Calculated properties

Crystal  Theory  Minimum adsorbate–surface O–Cu distance [Å]  Longest O-C bond length in the adsorbate [Å]  Carbon–hydrogen bond length in the adsorbate [Å]  Oxygen–hydrogen bond length in the adsorbate [Å]
HCOOH on the (111) surface of copper  rev-vdW-DF2  2.16  1.32  1.10  1.01